surface reaction CH3CHC(O)CHC(ads) + O(ads) → CH3CC(O)CHC(ads) + OH(ads) on Ru(0001)
functional: rev-vdW-DF2
C-H distance in the transition state (breaking bond): 1.63 Å
H-O distance in the transition state (forming bond): 1.29 Å
magnitude of the transition state's imaginary frequency (rigid slab): 1576 cm-1
net Bader charge on the adsorbate in the transition state: -1.76 e
zero-point correction to the forward barrier: -0.18 eV